Calculated properties

formula; symmetry; case; functional; nearest-neighbor distance averaged over all atoms [Å]; average distance from the Bi site to its 4 nearest neighbors [Å]
orthorhombic AuSn2Bi2; C222; in the unit cell of AuSn2Sb2; r²SCAN; 2.911; 3.029